Computed values

Calculations on Na2SnF6 (sodium tin fluoride) (P4_2/mnm) with DFT-r2SCAN yield a formation energy of -2.94 eV per atom.
With DFT-r2SCAN, we obtain for Dy2S3 (Pnma) a formation energy of -2.41 eV per atom.